| Compound | Space group | Method | Result |
|---|---|---|---|
| orthorhombic Fr4AuBr3 | Cmmm | r2SCAN+rVV10 | electron effective mass for density of states calculations 1.1 m_e; CB effective density of states at 300 K 2.7e+19 cm^-3; CB1–CB2 separation 0.53 eV; hole effective mass m_h* 3.0 m_e; m_h* (DOS) 3.8 m_e; N_v at 300 K 1.9e+20 cm^-3 |
| tetragonal K4Mn3F10 | I4/mmm | r2SCAN+U | electron effective mass for density of states calculations 0.54 m_e; CB effective density of states at 300 K 1e+19 cm^-3; energy separation to the next conduction band of the same spin 0.54 eV; hole effective mass m_h* 35 m_e; m_h* (DOS) 16 m_e; N_v at 300 K 1.6e+21 cm^-3 |
| monoclinic Li3CuZr2S6 | C2/m | r2SCAN meta-GGA | electron effective mass for density of states calculations 1.0 m_e; CB effective density of states at 300 K 2.7e+19 cm^-3; CB1–CB2 separation 0.47 eV; hole effective mass m_h* 0.91 m_e; m_h* (DOS) 0.85 m_e; N_v at 300 K 2e+19 cm^-3 |
| monoclinic C14H14Cl2CoN4 | P21 | r2SCAN+rVV10 | electron effective mass for density of states calculations 8.7 m_e; CB effective density of states at 300 K 6.4e+20 cm^-3; energy separation to the next conduction band of the same spin 0.00 eV; spin splitting between the conduction band edges 1.44 eV; m_h* (DOS) 15 m_e; N_v at 300 K 1.5e+21 cm^-3 |
| monoclinic ZnV3O8 | Cm | r2SCAN+U | electron effective mass for density of states calculations 4.7 m_e; CB effective density of states at 300 K 2.5e+20 cm^-3; energy separation to the next conduction band of the same spin 0.43 eV; spin splitting between the conduction band edges 0.19 eV; hole effective mass m_h* 5.6 m_e; m_h* (DOS) 7.2 m_e |
| trigonal TlNpTiO6 | P312 | r2SCAN meta-GGA | electron effective mass for density of states calculations 19 m_e; CB effective density of states at 300 K 2.1e+21 cm^-3; CB1–CB2 separation 0.63 eV; hole effective mass m_h* 3.2 m_e; m_h* (DOS) 7.1 m_e; N_v at 300 K 4.8e+20 cm^-3 |
| triclinic MgFeP2O7 | P-1 | r2SCAN+U | electron effective mass for density of states calculations 16 m_e; CB effective density of states at 300 K 1.5e+21 cm^-3; energy separation to the next conduction band of the same spin 0.04 eV; m_h* (DOS) 24 m_e; N_v at 300 K 3e+21 cm^-3; energy separation to the next valence band of the same spin 0.00 eV |
| monoclinic Cs2HfCl4F2 | C2/m | r2SCAN+rVV10 | electron effective mass for density of states calculations 5.1 m_e; CB effective density of states at 300 K 2.9e+20 cm^-3; CB1–CB2 separation 0.90 eV; hole effective mass m_h* 2.3 m_e; m_h* (DOS) 3.6 m_e; N_v at 300 K 1.7e+20 cm^-3 |
| monoclinic Rb3NdTb2Se6 | C2/m | r2SCAN+rVV10 | electron effective mass for density of states calculations 1.3 m_e; CB effective density of states at 300 K 3.8e+19 cm^-3; CB1–CB2 separation 0.34 eV; hole effective mass m_h* 0.74 m_e; m_h* (DOS) 1.4 m_e; N_v at 300 K 4.3e+19 cm^-3 |
| orthorhombic CaYAuTe2Se | Cmcm | r2SCAN+rVV10 | electron effective mass for density of states calculations 0.42 m_e; CB effective density of states at 300 K 6.8e+18 cm^-3; CB1–CB2 separation 0.29 eV; hole effective mass m_h* 0.56 m_e; m_h* (DOS) 0.77 m_e; N_v at 300 K 1.7e+19 cm^-3 |
| monoclinic C6H11Cl13N2Zn6 | C2 | r2SCAN+rVV10 | electron effective mass for density of states calculations 0.65 m_e; CB effective density of states at 300 K 1.3e+19 cm^-3; CB1–CB2 separation 0.17 eV; hole effective mass m_h* 50 m_e; m_h* (DOS) 11 m_e; N_v at 300 K 9.4e+20 cm^-3 |
| orthorhombic Cs2VF6 | Cmcm | r2SCAN+U | electron effective mass for density of states calculations 17 m_e; CB effective density of states at 300 K 1.7e+21 cm^-3; energy separation to the next conduction band of the same spin 0.00 eV; spin splitting between the conduction band edges 0.76 eV; m_h* (DOS) 19 m_e; N_v at 300 K 2.1e+21 cm^-3 |
| monoclinic Cs2Rb2PtO4 | C2/m | r2SCAN meta-GGA | electron effective mass for density of states calculations 22 m_e; CB effective density of states at 300 K 2.6e+21 cm^-3; energy separation to the next conduction band of the same spin 0.13 eV; hole effective mass m_h* 9.3 m_e; m_h* (DOS) 8.2 m_e; N_v at 300 K 5.9e+20 cm^-3 |
| monoclinic KBiGeS3 | P21/m | r2SCAN+rVV10 | electron effective mass for density of states calculations 1.0 m_e; CB effective density of states at 300 K 2.5e+19 cm^-3; CB1–CB2 separation 0.24 eV; hole effective mass m_h* 0.91 m_e; m_h* (DOS) 3.1 m_e; N_v at 300 K 1.4e+20 cm^-3 |
| LiInGeO4 | Pnma | r2SCAN meta-GGA | electron effective mass for density of states calculations 0.34 m_e; CB effective density of states at 300 K 5e+18 cm^-3; CB1–CB2 separation 1.71 eV; hole effective mass m_h* 2.4 m_e; m_h* (DOS) 4.6 m_e; N_v at 300 K 2.5e+20 cm^-3 |
| CsRuBr6 | F-43m | r2SCAN+rVV10 | electron effective mass for density of states calculations 2.1 m_e; CB effective density of states at 300 K 7.5e+19 cm^-3; energy separation to the next conduction band of the same spin 0.17 eV; hole effective mass m_h* 1.6 m_e; m_h* (DOS) 3.1 m_e; N_v at 300 K 1.3e+20 cm^-3 |
| monoclinic NaTl2InBr4 | P2/m | r2SCAN+rVV10 | electron effective mass for density of states calculations 0.46 m_e; CB effective density of states at 300 K 7.8e+18 cm^-3; CB1–CB2 separation 0.00 eV; hole effective mass m_h* 0.34 m_e; m_h* (DOS) 0.34 m_e; N_v at 300 K 4.9e+18 cm^-3 |
| monoclinic HfSnSi2O7 | C2 | r2SCAN meta-GGA | electron effective mass for density of states calculations 1.4 m_e; CB effective density of states at 300 K 4.2e+19 cm^-3; CB1–CB2 separation 1.06 eV; hole effective mass m_h* 2.4 m_e; m_h* (DOS) 3.8 m_e; N_v at 300 K 1.9e+20 cm^-3 |
| tetragonal Sr3Fe2O5Br2 | I4/mmm | r2SCAN+U+rVV10 | electron effective mass for density of states calculations 32 m_e; CB effective density of states at 300 K 4.6e+21 cm^-3; energy separation to the next conduction band of the same spin 0.00 eV; hole effective mass m_h* 1.0 m_e; m_h* (DOS) 4.1 m_e; N_v at 300 K 2.1e+20 cm^-3 |
| trigonal HgAlIO6 | P-31c | r2SCAN meta-GGA | electron effective mass for density of states calculations 0.29 m_e; CB effective density of states at 300 K 3.8e+18 cm^-3; CB1–CB2 separation 1.59 eV; hole effective mass m_h* 1.1 m_e; m_h* (DOS) 6.0 m_e; N_v at 300 K 3.7e+20 cm^-3 |
| monoclinic BaNiNpO6 | C2 | r2SCAN+U | electron effective mass for density of states calculations 16 m_e; CB effective density of states at 300 K 1.6e+21 cm^-3; energy separation to the next conduction band of the same spin 0.03 eV; hole effective mass m_h* 8.9 m_e; m_h* (DOS) 10 m_e; N_v at 300 K 8.1e+20 cm^-3 |
| rhombohedral RbBi(SeO4)2 | R-3 | r2SCAN meta-GGA | electron effective mass for density of states calculations 0.67 m_e; CB effective density of states at 300 K 1.4e+19 cm^-3; CB1–CB2 separation 1.26 eV; hole effective mass m_h* 5.4 m_e; m_h* (DOS) 12 m_e; N_v at 300 K 1.1e+21 cm^-3 |
| monoclinic Ba3SrRu2O9 | C2/c | r2SCAN meta-GGA | electron effective mass for density of states calculations 7.0 m_e; CB effective density of states at 300 K 4.7e+20 cm^-3; energy separation to the next conduction band of the same spin 0.00 eV; hole effective mass m_h* 9.1 m_e; m_h* (DOS) 11 m_e; N_v at 300 K 8.7e+20 cm^-3 |
| monoclinic TlBaVS4 | P21/m | r2SCAN+rVV10 | electron effective mass for density of states calculations 2.2 m_e; CB effective density of states at 300 K 8.4e+19 cm^-3; CB1–CB2 separation 0.07 eV; hole effective mass m_h* 1.3 m_e; m_h* (DOS) 2.5 m_e; N_v at 300 K 1e+20 cm^-3 |